DFT results

Within PBE, monoclinic Mg₂HgZnTe₄ (space group C2) is found to have a direction-averaged hole mass mh (harmonic mean) of 0.264 m₀.